First-principles data

vacancy-compensated Sr-doped ZrO₂ in the antipolar Pbca structure, 3.12% Sr on cation sites, 1.56% V_O on O sites, clamped to the polar phase's (111) plane at +1% biaxial strain, in its own lowest orientation, one quasi-random Zr31SrO63 cell by r2SCAN+rVV10 (remark: not checked against measurements) → energy above the polar Pca2_1 film -7.2 meV per formula unit
Pca2₁ Hf₀.₅Zr₀.₅O₂ with 6.25% Ce on the cation sites, clamped to the polar phase's (111) plane at -1% biaxial strain, in its own lowest orientation, one quasi-random Hf15Zr15Ce2O64 cell by r2SCAN+rVV10 (remark: not checked against measurements) → energy above the polar Pca2_1 film 0.0 meV per formula unit
P42/nmc-phase Hf₀.₅Zr₀.₅O₂ whose cation sites are 6.25% Gd and whose O sites are 1.56% vacant, the vacancies compensating the dopant, clamped to the polar phase's (111) plane at -1% biaxial strain, in its own lowest orientation, one quasi-random Hf15Zr15Gd2O63 cell by r2SCAN (remark: the same calculation in r2SCAN+rVV10 missed its lab check) → energy above the polar Pca2_1 film 14.4 meV per formula unit
vacancy-compensated Ca-doped Hf₀.₅Zr₀.₅O₂ in the antipolar Pbca structure, 3.12% Ca on cation sites, 1.56% V_O on O sites, clamped to the polar phase's (001) plane at +2% biaxial strain, in its own lowest orientation, one quasi-random Zr16Hf15CaO63 cell by r2SCAN+rVV10 (remark: not checked against measurements) → energy above the polar Pca2_1 film -27.0 meV per formula unit
monoclinic (P21/c) HfO2 with Sr on 3.12% of the cation sites and compensating vacancies on 1.56% of the O sites, clamped to the polar phase's (111) plane at -2% biaxial strain, in its own lowest orientation, one quasi-random Hf31SrO63 cell by r2SCAN (remark: not checked against measurements; the monoclinic phase is strongly distorted) → energy above the polar Pca2_1 film 4.5 meV per formula unit
P42/nmc-phase ZrO₂ whose cation sites are 6.25% Gd and whose O sites are 1.56% vacant, the vacancies compensating the dopant, clamped to the polar phase's (001) plane at -1% biaxial strain, in its own lowest orientation, one quasi-random Zr30Gd2O63 cell by PBEsol (remark: the same calculation in r2SCAN+rVV10 missed its lab check) → energy above the polar Pca2_1 film -2.8 meV per formula unit
antipolar orthorhombic (Pbca) HfO2 with Ca on 3.12% of the cation sites and compensating vacancies on 1.56% of the O sites, clamped to the polar phase's (111) plane at +3% biaxial strain, in its own lowest orientation, one quasi-random Hf31CaO63 cell by LDA (remark: not checked against measurements) → energy above the polar Pca2_1 film -0.3 meV per formula unit
tetragonal (P42/nmc) HfO2 with Ba on 3.12% of the cation sites and compensating vacancies on 1.56% of the O sites, clamped to the polar phase's (001) plane at +1% biaxial strain, in its own lowest orientation, one quasi-random Hf31BaO63 cell by PBEsol (remark: the same calculation in r2SCAN+rVV10 missed its lab check; the tetragonal cell is distorted, and is tetragonal only on average) → energy above the polar Pca2_1 film 71.1 meV per formula unit
Pca2₁ Hf₀.₅Zr₀.₅O₂ with 6.25% Ti on the cation sites, clamped to the polar phase's (111) plane at +2% biaxial strain, in its own lowest orientation, one quasi-random Hf15Zr15Ti2O64 cell by r2SCAN (remark: not checked against measurements) → energy above the polar Pca2_1 film 0.0 meV per formula unit
polar orthorhombic (Pca21) ZrO₂ with Sc on 6.25% of the cation sites and compensating vacancies on 1.56% of the O sites, clamped to the polar phase's (001) plane at -1% biaxial strain, in its own lowest orientation, one quasi-random Zr30Sc2O63 cell by PBEsol (remark: not checked against measurements) → energy above the polar Pca2_1 film 0.0 meV per formula unit
tetragonal (P42/nmc) HfO₂ with uncompensated O vacancies on 3.12% of the O sites, clamped to the polar phase's (001) plane at 0% biaxial strain, in its own lowest orientation, Hf32O62 cell by r2SCAN+rVV10 (remark: this method missed its lab check) → energy above the polar Pca2_1 film 78.4 meV per formula unit
Ce-doped tetragonal HfO₂ (P42/nmc) with 6.25% of the cation sites substituted, clamped to the polar phase's (111) plane at -2% biaxial strain, in its own lowest orientation, one quasi-random Hf30Ce2O64 cell by LDA (remark: the same calculation in r2SCAN+rVV10 missed its lab check; the tetragonal cell is distorted, and is tetragonal only on average) → energy above the polar Pca2_1 film 23.3 meV per formula unit